Calculated properties

Compound & Symmetry & System & Method & Substitution energy E_sub [eV] \\
\hline
η2-CuAl & - & indium incorporated on the aluminum sublattice (In_Al) (next to 6 Al and 6 Cu), 1 in 15 & PBEsol & 0.9 \\
CdCs₂Se₂O₆ & #166 & aluminum incorporated on the cadmium sublattice (Al_Cd), 1 in 4 & PBEsol & -1.5 \\
Co₂Li & #194 & iron incorporated on the cobalt sublattice (Fe_Co) (site 1 of 2), 1 in 24 & PBEsol & 0.0 \\
MoW₃S₄Te₄ & #6 & arsenic incorporated on the sulfur sublattice (As_S) (site 2 of 4), 1 in 8 & PBE+D3(BJ) & 1.4 \\